First-principles data

A vanadium atom occupying a Si lattice site paired with interstitial C in 4H-carborundum (4H polytype, charge 0, spin 1/2, on the quasi-cubic site of Si, about Cs symmetry, nucleus: Si with 4 C at 1.86 to 1.90 Å, 2.96 Å from the atom with the most spin, mean of 2 alike) was studied in PBEsol on HSE06 geometries, where its integrated spin magnetization in the atom's Voronoi volume equals 0.012 electrons.